First-principles data

At the SG4 level, Pt4CuAl3 [Fmmm] shows an average DOS within approximately ±0.2 eV of the Fermi level of 0.208 states/eV per atom.
At the HSEsol level, substitutional Ag on the Cu site (AgCu) in SrCu$_{2}$B$_{2}$O$_{6}$ [I4/mcm] (1 in every 8 substituted) (remark: not the ground state; doubtful) shows a calculated max. energy gap near E$_{F}$ of 2.288 eV.
At the PBEsol level, substitutional Sn on the Si site (SnSi) in Li$_{4}$Pt$_{3}$Si [R32] (1 in every 4 substituted) shows an average DOS within approximately ±0.4 eV of the Fermi level of 0.269 states/eV per atom.
According to MS-PBEl, substitutional Co on the As site (CoAs) (5-fold site) in Y$_{2}$Ni$_{4}$GeAs$_{3}$ [P$\bar{4}$m2] (x_Co = 16.7%) has an average DOS within approximately ±0.4 eV of the Fermi level of 0.543 states/eV per atom, a DOS spin polarization near E$_{F}$ of -6.64 %, a total magnetic moment per cell of 2.711 μ_B and a maximum local spin moment of 1.935 μ_B.
At the PBEsol level, Ga$_{6}$P$_{5}$Sb [Cm] shows a mean atomic volume of 21.4 Å3/atom.
At the PBEsol level, Cs$_{2}$Cd$_{2}$SnTe$_{4}$(010) [C2/m] (slab thickness = 4.6 Å) shows a calculated VBM–CBM gap of 1.39 eV.
At the PET-OMat-S (machine-learned potential) level, Hf$_{2}$C [P$\bar{3}$m1] shows a Voigt–Reuss–Hill shear modulus of 49.01 GPa, a Young's modulus E in the Hill approximation of 132.0 GPa, an elastic stiffness c11 of 311.5 GPa, an elastic stiffness c12 of 72.86 GPa, an elastic stiffness c13 of 60.53 GPa and an elastic stiffness c33 of 285.2 GPa.
At the LDA level, Zr3RhCu2Al3 [P-62m] shows an average DOS within approximately ±0.4 eV of the Fermi level of 0.789 states/eV per atom.
At the HLE17 level, a neutral Zr vacancy (site 2 of 2) in Zr2Ti2CrN5 [I4mm] (50-atom cell) (remark: not the ground state; doubtful) shows an average DOS within approximately ±0.4 eV of the Fermi level of 0.310 states/eV per atom, a DOS spin polarization near E$_{F}$ of 3.58 %, a total magnetic moment per cell of 16.93 μ_B and a maximum local spin moment of 3.406 μ_B.
At the LDA level, Zn substituting for Ag in Mg2NiAg [P4/mmm] (1 in 8) shows an average DOS within approximately ±0.4 eV of the Fermi level of 0.418 states/eV per atom.
At the PBEsol level, Ba3MgZn5Sb6 [P31m] shows an average DOS within approximately ±0.4 eV of the Fermi level of 0.070 states/eV per atom and a mixing enthalpy with respect to P$\bar{3}$m1 BaZn$_{2}$Sb$_{2}$ and P$\bar{3}$m1 BaMg$_{2}$Sb$_{2}$ of 6.053 meV atom⁻¹.
At the HSE06 level, AuAlS$_{2}$(110) [P2/c] (slab thickness = 15.7 Å) shows a CBM depth below vacuum of 4.99 eV.
According to PBEsol, substitutional N on the C site (NC) (next to 3 Nb and 1 Si) in TaNb$_{2}$SiC$_{4}$ [P3m1] (1 in every 16 substituted) has a substitutional energy of -2.02 eV.
According to r²SCAN, Y$_{2}$IrPd$_{3}$Ga$_{4}$ [P$\bar{4}$m2] has an a-axis length of 4.181 Å and a length of lattice vector c of 10.38 Å.
At the PET-MAD-S 1.6 (machine-learned potential) level, Sc8TeSe7 [C2/m] shows a mean atomic volume of 21.0 Å3/atom.
At the PBEsol level, Cs2KRbMg2Cd2Sb4 [Fmm2] (remark: doubtful: the gap is so narrow that the bands may be inverted) shows an average electron effective mass of 0.14 m_0.
According to HSE06, La$_{6}$Pd$_{12}$PtZn$_{4}$ [Im$\bar{3}$m] (large pair separation) (remark: doubtful: it includes the strain energy of another functional's geometry) has an energy change ΔE on forming the pair from isolated defects of 0.013 eV.
At the LDA level, KCN [Pmmn] shows a calculated max. energy gap near E$_{F}$ of 5.051 eV and a calculated ε(lowest unoccupied) − ε(highest occupied) of 5.051 eV.
According to PBEsol, substitutional Au on the Ag site (AuAg) (site 4 of 5) in Ag$_{5}$CuAl$_{4}$ [Pm] (1 in every 20 substituted) has an average DOS within approximately ±0.4 eV of the Fermi level of 0.264 states/eV per atom.
At the PBEsol level, substitutional Re on the Y site (ReY) in AlB2-type yttrium diboride [P6/mmm] (1 in every 18 substituted) (remark: doubtful) shows a substitutional energy of 0.79 eV.
At the TM level, a substitutional Li atom (LiFe) in elemental iron [Fm$\bar{3}$m] (1 in every 27 substituted) (remark: doubtful: the cells may be in different spin or electronic states, so their differences needn't come from the stated change) shows a total magnetic moment per cell of 26.58 μ_B.
At the HSE06 level, the (100) surface of Pt4CuSn [C2/m] (8.8 Å film) shows a vacuum work function of 5.08 eV.
At the MACE-MPA-0 (machine-learned potential) level, Sc$_{3}$Ir$_{2}$Zn [P4/mmm] shows a formation enthalpy of -0.82 eV/atom.
According to r2SCAN+SOC, substitutional As on the Si site (AsSi) in CrB-type yttrium monosilicide [Cmcm] (1 in every 16 substituted) (remark: doubtful: it includes the strain energy of another functional's geometry) has a substitutional energy of -0.60 eV.